According to PBEsol on r2SCAN geometries, an extra Na atom in silicon-rich hydrogenated amorphous silicon nitride (SiN:H) with 13% H (charge 0, mean over cells) (remark: not checked against measurements; the glass is a bond-switching model; charge or spin leaves the guest in some cells; a lower path may be missing) has a barrier to migrate 10 Å from its lowest site of 2.13 eV. According to PBEsol on r2SCAN geometries, an extra Y atom in organosilicate glass (SiCOH) with CH2 as a quarter of its bridges (charge +1, mean over cells) (remark: not checked against measurements; the glass is a bond-switching model; a lower path may be missing) has a barrier to migrate 10 Å from its lowest site of 2.93 eV. At the PBEsol on r2SCAN geometries level, an extra Be atom in porous organosilicate glass (SiCOH) with two methyl groups to three Si (charge 0, mean over cells) (remark: not checked against measurements; the glass is a bond-switching model; a saddle is unconfirmed; a lower path may be missing) shows a barrier to migrate 10 Å from its lowest site of 2.61 eV. According to DD-PBE0 on r2SCAN geometries, gallium interstitial in hydrogenated SiCN glass, 21 at.% hydrogen (charge 0, mean over cells) (remark: not checked against measurements; the glass is a bond-switching model; the guest binds to a flaw of the glass in some cells; charge or spin leaves the guest in some cells) has a barrier to migrate 10 Å from its lowest site of 2.99 eV.